Computed values

With SevenNet-0 (machine-learned potential), we obtain for CsSnClI2 [Pmmm, no. 47] (-0.5% biaxial strain in the (001) plane) an average volume per atom of 44.0 A^3/atom.
Calculations on BaSr2O3 [P-3m1] (P-3m1 order with 33% unlike pairs) with PBEsol yield an average volume per atom of 18.1 A^3/atom.
Calculations on Cd3TeS2 [Cmc2_1, no. 36] (+1.2% uniaxial strain along [100]) with LDA yield an average volume per atom of 27.2 A^3/atom.
Calculations on CuHfN2 [P3m1, no. 156] (-1.5% uniaxial strain along [0001]) with PBE yield a mean transverse normal strain of 0.352 %.
With r2SCAN, we obtain for ordered CoGe0.4Si0.6 [P4/mmm, no. 123] (at 2 GPa) a N(E) within ~0.2 eV of EF of 0.305 states/eV per atom, a spin polarization near EF of -12.56 % and a largest atomic spin magnetic moment of 0.914 Bohr magnetons.
With PBEsol+D3(BJ), we obtain for CaCdS2O8 [Amm2, no. 38] (remark: doubtful) a reciprocal of the direction-averaged inverse hole effective mass of 2.774 m_e.
With r2SCAN, we obtain for YAlSe3 [Pm-3m, no. 221] (at 2.5 GPa) a N(E) within ~0.2 eV of EF of 0.159 states/eV per atom.
Calculations on a free-standing 2D crystal of GeSb2Se4 with HSE06 yield a calculated band gap of 0.30 eV.
With PBEsol, we obtain for ZrP [Fm-3m] a N(E) within ~0.2 eV of EF of 0.448 states/eV per atom and an average vF of 8.005 10⁵ m/s.
With PBE, we obtain for TiVC2 [R-3m, no. 166] (-2% biaxial strain in the (11-20) plane) a N(E) within ~0.2 eV of EF of 0.402 states/eV per atom, an average vF of 4.150 10⁵ m/s and an average in-plane normal stress (+ tensile, − compressive) of -13.09 GPa.
With PBE, we obtain for VMn3O8 [C2/m, no. 12] (remark: doubtful) an E_form of -1.89 eV/atom.
With PBEsol, we obtain for LiInO2 [I4_1/amd, no. 141] (at 5 GPa) a reciprocal of the direction-averaged inverse hole effective mass of 0.914 m_e.